DFT results

Compound & Space group & Method & Result & lab value \\
\hline
Tl2AgAuS2 & #15 & DFT-r2SCAN & calculated bandgap energy 0.79 eV & - \\
RbAuO2 & #63 & DFT-PBE & mass density 5.65 g/cm3; energy relative to competing phases -160 meV per atom; cohesive energy (E_coh) 3.33 eV/atom & density 6.2 g/cm³ (KCuO2 type, X-ray diffraction) \\